Compound  System  Method  Remark  Result
reaction AlH2(iPr-amd)* → AlH(iPr-amd)* + H* on Al-terminated θ-CuAl2(001)  iPr-amd: N,N'-diisopropylacetamidinate  harmonic transition-state theory on rev-vdW-DF2  this method missed its lab check on barriers  lg(k_fwd/s⁻¹) at 200 °C 8.9; lg(k_fwd/s⁻¹) at 300 °C 10.1; lg(k_fwd/s⁻¹) at 400 °C 10.9; 300 °C reverse rate constant per site at unit coverages, log10(k/s⁻¹) 11.5; log₁₀ of the surface reaction probability per collision from the gas phase at 300 °C 0.0
H-transfer step from adsorbed CHOH to the Rh(211) surface, CHOH* → COH* + H*  -  harmonic transition-state theory on RPBE//rev-vdW-DF2  no saddle, as the path falls straight to the products  lg(k_fwd/s⁻¹) at 200 °C 9.1; lg(k_fwd/s⁻¹) at 300 °C 9.9; lg(k_fwd/s⁻¹) at 400 °C 10.4; 300 °C reverse rate constant per site at unit coverages, log10(k/s⁻¹) 5.4
the reaction SiCl2CH3* → SiClCH3* + Cl* on Si-terminated tetragonal WSi2(112)  -  harmonic transition-state theory on rev-vdW-DF2  this method missed its lab check on barriers; no saddle, as the path falls straight to the products  lg(k_fwd/s⁻¹) at 200 °C 9.9; lg(k_fwd/s⁻¹) at 300 °C 10.3; lg(k_fwd/s⁻¹) at 400 °C 10.5; 300 °C reverse rate constant per site at unit coverages, log10(k/s⁻¹) 7.2
reaction Ni(tmeda)Cl2* → Ni(CH3N(CH3)CH2CHN(CH3)CH3)Cl2* + H* on Al/Ni-terminated NiAl(110)  tmeda: tetramethylethylenediamine  harmonic transition-state theory on optB88-vdW//rev-vdW-DF2  the same calculation in rev-vdW-DF2 missed its lab check on barriers  lg(k_fwd/s⁻¹) at 200 °C -8.8; lg(k_fwd/s⁻¹) at 300 °C -4.9; lg(k_fwd/s⁻¹) at 400 °C -2.2; 300 °C reverse rate constant per site at unit coverages, log10(k/s⁻¹) -9.5; log₁₀ of the surface reaction probability per collision from the gas phase at 300 °C -6.5
the reaction CH3CCH* → CH2CCH* + H* on N-terminated ε-TaN(10-11)  -  harmonic transition-state theory on RPBE//rev-vdW-DF2  -  lg(k_fwd/s⁻¹) at 200 °C 9.0; lg(k_fwd/s⁻¹) at 300 °C 9.7; lg(k_fwd/s⁻¹) at 400 °C 10.2; 300 °C reverse rate constant per site at unit coverages, log10(k/s⁻¹) 2.9; log₁₀ of the surface reaction probability per collision from the gas phase at 300 °C 0.0
Al(Me-amd)(C2H5)(a) → Al(C2H5)(a) + Me-amd(a) over Al3Sc(111) with Al/Sc termination  Me-amd: N,N'-dimethylacetamidinate  harmonic transition-state theory on RPBE//rev-vdW-DF2  DFT didn't follow the whole path  lg(k_fwd/s⁻¹) at 200 °C 7.4; lg(k_fwd/s⁻¹) at 300 °C 8.2; lg(k_fwd/s⁻¹) at 400 °C 8.8; 300 °C reverse rate constant per site at unit coverages, log10(k/s⁻¹) 12.1
the reaction Mo(C6H6)(NH3)* → Mo(NH3)* + C6H6* on Mo/N-terminated β-Mo2N(001)  -  harmonic transition-state theory on RPBE//rev-vdW-DF2  close to its periodic image, so may depend on the cell's size  lg(k_fwd/s⁻¹) at 200 °C 7.0; lg(k_fwd/s⁻¹) at 300 °C 8.2; lg(k_fwd/s⁻¹) at 400 °C 9.0
the reaction C2H2* + O* → CHC* + OH* on Ru(10-15)  -  harmonic transition-state theory on rev-vdW-DF2  this method missed its lab check on barriers  log10(k_f/s⁻¹) at 200 °C, per site at unit coverages -2.8; log10(k_f/s⁻¹) at 300 °C, per site at unit coverages -0.1; log10(k_f/s⁻¹) at 400 °C, per site at unit coverages 1.9; 300 °C reverse rate constant per site at unit coverages, log10(k/s⁻¹) -1.4
Si2H6* → 2 SiH3* on Si-terminated TaSi2(10-12)  -  harmonic transition-state theory on r2SCAN+rVV10//rev-vdW-DF2  the same calculation in rev-vdW-DF2 missed its lab check on barriers; an adsorbate has partly split; it probably has a faster way to split; no saddle, as the path falls straight to the products  lg(k_fwd/s⁻¹) at 200 °C 10.7; lg(k_fwd/s⁻¹) at 300 °C 11.0; lg(k_fwd/s⁻¹) at 400 °C 11.2
reaction Mo((CH3)3CN)2(N(CH3)2)2* → Mo((CH3)3CN)2(CH3NCH2)(N(CH3)2)* + H* on Mo(110) precovered with 1.7 N(CH3)2 per nm²  in-plane cell area 1.75 nm²  harmonic transition-state theory on r2SCAN+rVV10//rev-vdW-DF2  the same calculation in rev-vdW-DF2 missed its lab check on clean surfaces' barriers; may be too fast, as any rise to the separated fragments isn't counted  lg(k_fwd/s⁻¹) at 200 °C 9.3; lg(k_fwd/s⁻¹) at 300 °C 9.9; lg(k_fwd/s⁻¹) at 400 °C 10.3; log₁₀ of the reaction probability per gas-surface collision at 300 °C, without blocking by the layer 0.0
reaction SiF* → F* + Si* on Si-terminated C49-TiSi2(021) (axes a < c < b)  -  harmonic transition-state theory on rev-vdW-DF2  this method missed its lab check on barriers; the surface itself rearranges  lg(k_fwd/s⁻¹) at 200 °C 0.6; lg(k_fwd/s⁻¹) at 300 °C 2.7; lg(k_fwd/s⁻¹) at 400 °C 4.2; 300 °C reverse rate constant per site at unit coverages, log10(k/s⁻¹) 4.5
the reaction SiBr2N(CH3)2* → SiBrN(CH3)2* + Br* on Si-terminated ZrSi2(021) (axes c < a < b)  -  harmonic transition-state theory on RPBE//rev-vdW-DF2  no saddle, as the path falls straight to the products  lg(k_fwd/s⁻¹) at 200 °C 11.0; lg(k_fwd/s⁻¹) at 300 °C 11.3; lg(k_fwd/s⁻¹) at 400 °C 11.5; 300 °C reverse rate constant per site at unit coverages, log10(k/s⁻¹) 4.1
CH2NH2(ads) → CH2NH(ads) + H(ads) on IrAl(110) with mixed Al/Ir termination  -  harmonic transition-state theory on optB88-vdW//rev-vdW-DF2  the same calculation in rev-vdW-DF2 missed its lab check on barriers  lg(k_fwd/s⁻¹) at 200 °C 4.4; lg(k_fwd/s⁻¹) at 300 °C 5.9; lg(k_fwd/s⁻¹) at 400 °C 7.0; 300 °C reverse rate constant per site at unit coverages, log10(k/s⁻¹) 3.2
H-transfer step from adsorbed CH3NHCCH2 to the Ni(111) surface, CH3NHCCH2* → CH2CNHCH2* + H*  -  harmonic transition-state theory on r2SCAN+rVV10//rev-vdW-DF2  the same calculation in rev-vdW-DF2 missed its lab check on barriers  lg(k_fwd/s⁻¹) at 200 °C 5.3; lg(k_fwd/s⁻¹) at 300 °C 6.6; lg(k_fwd/s⁻¹) at 400 °C 7.5; 300 °C reverse rate constant per site at unit coverages, log10(k/s⁻¹) 6.3
reaction cyclo[CH(SiI2)CHCHCHCH]* → (Cp)* + SiI2* on Si-terminated NiSi2(111)  -  harmonic transition-state theory on optB88-vdW//rev-vdW-DF2  the same calculation in rev-vdW-DF2 missed its lab check on barriers; a reactant or product has no intact minimum  lg(k_fwd/s⁻¹) at 200 °C -0.8; lg(k_fwd/s⁻¹) at 300 °C 1.7; lg(k_fwd/s⁻¹) at 400 °C 3.4
Al(CH3)Br* → Al(CH3)* + Br* on the Al-terminated Al3Ti(110) surface  -  harmonic transition-state theory on r2SCAN+rVV10//rev-vdW-DF2  the same calculation in rev-vdW-DF2 missed its lab check on barriers  lg(k_fwd/s⁻¹) at 200 °C 10.8; lg(k_fwd/s⁻¹) at 300 °C 11.1; lg(k_fwd/s⁻¹) at 400 °C 11.3; 300 °C reverse rate constant per site at unit coverages, log10(k/s⁻¹) 12.1
the reaction Ti(NH2)CpCl2* → Ti(HCl)Cp(NH)Cl* on N/Ti-terminated TiN(100)  -  harmonic transition-state theory on optB88-vdW//rev-vdW-DF2  the same calculation in rev-vdW-DF2 missed its lab check on barriers; no saddle, and the path may rise further  lg(k_fwd/s⁻¹) at 200 °C -28.4; lg(k_fwd/s⁻¹) at 300 °C -20.5; lg(k_fwd/s⁻¹) at 400 °C -14.9
reaction Al(N(CH3)2)2* → Al(N(CH3)2)* + N(CH3)2* on Al-terminated Al3Ta(110)  -  harmonic transition-state theory on rev-vdW-DF2  this method missed its lab check on barriers  lg(k_fwd/s⁻¹) at 200 °C 2.6; lg(k_fwd/s⁻¹) at 300 °C 4.4; lg(k_fwd/s⁻¹) at 400 °C 5.8; 300 °C reverse rate constant per site at unit coverages, log10(k/s⁻¹) 9.1
CCHCH2CCCHCHC* → CHCHCCCH2CHC* + C* on Ir(111)  -  harmonic transition-state theory on optB88-vdW//rev-vdW-DF2  the same calculation in rev-vdW-DF2 missed its lab check on barriers  lg(k_fwd/s⁻¹) at 200 °C -5.1; lg(k_fwd/s⁻¹) at 300 °C -1.9; lg(k_fwd/s⁻¹) at 400 °C 0.3; 300 °C reverse rate constant per site at unit coverages, log10(k/s⁻¹) 1.7
bond scission in CCN* to give CN* and C* on a δ-Ni2Si(100) slab terminated by Ni atoms (bulk cell with b < a < c)  -  harmonic transition-state theory on rev-vdW-DF2  this method missed its lab check on barriers  lg(k_fwd/s⁻¹) at 200 °C 2.5; lg(k_fwd/s⁻¹) at 300 °C 4.3; lg(k_fwd/s⁻¹) at 400 °C 5.7; 300 °C reverse rate constant per site at unit coverages, log10(k/s⁻¹) 2.1
reaction SiCH3* → CH3* + Si* on Si-terminated CoSi2(111) precovered with 16.1 Si per nm²  in-plane cell area 1.12 nm²  harmonic transition-state theory on rev-vdW-DF2  this method missed its lab check on clean surfaces' barriers  lg(k_fwd/s⁻¹) at 200 °C -5.4; lg(k_fwd/s⁻¹) at 300 °C -2.1; lg(k_fwd/s⁻¹) at 400 °C 0.2; 300 °C reverse rate constant per site at unit coverages, log10(k/s⁻¹) -5.0
surface step CoCl* + H* → Co* + HCl* on CoAl(110) terminated by both Al and Co  -  harmonic transition-state theory on optB88-vdW//rev-vdW-DF2  the same calculation in rev-vdW-DF2 missed its lab check on barriers; the program warned about an electronic state; no saddle was found on the path  log10(k_f/s⁻¹) at 200 °C, per site at unit coverages -7.1; log10(k_f/s⁻¹) at 300 °C, per site at unit coverages -3.3; log10(k_f/s⁻¹) at 400 °C, per site at unit coverages -0.6
surface reaction CHNH* → HCN* + H* on the Si-terminated IrSi(011) surface (axes b < a < c)  -  harmonic transition-state theory on optB88-vdW//rev-vdW-DF2  the same calculation in rev-vdW-DF2 missed its lab check on barriers  lg(k_fwd/s⁻¹) at 200 °C -3.2; lg(k_fwd/s⁻¹) at 300 °C -0.4; lg(k_fwd/s⁻¹) at 400 °C 1.7; 300 °C reverse rate constant per site at unit coverages, log10(k/s⁻¹) 4.9
CHCHCHCCCH* → CHCHCHCC* + CH* on hex. MoSi2(10-11) (Si-term.)  -  harmonic transition-state theory on rev-vdW-DF2  this method missed its lab check on barriers  lg(k_fwd/s⁻¹) at 200 °C -2.5; lg(k_fwd/s⁻¹) at 300 °C 0.2; lg(k_fwd/s⁻¹) at 400 °C 2.2; 300 °C reverse rate constant per site at unit coverages, log10(k/s⁻¹) -1.7